DFT results

transition-state theory on r2SCAN+rVV10 run on a-HfO2 (6.7 OH/nm²), tetrakis(dimethylamido)hafnium adsorbed on a full inhibitor layer of FC6H4NH2 (bound by FC6H4NH2 + OH* → C6H5NF* + H2O; 3.3 per nm²), less one molecule per cell,, 1.19 nm² cell (remark: not checked against measurements; one patch of a glass that a learned potential made; with estimated vibrations) finished: Arrhenius activation energy of molecular desorption (250 °C) = 1.08 eV, log10 of the prefactor of molecular desorption in s⁻¹ (250 °C) = 19.1, log10 of the rate constant of molecular desorption in s⁻¹ (150 °C) = 6.3, log10 of the rate constant of molecular desorption in s⁻¹ (250 °C) = 8.7, log10 of the rate constant of molecular desorption in s⁻¹ (350 °C) = 10.4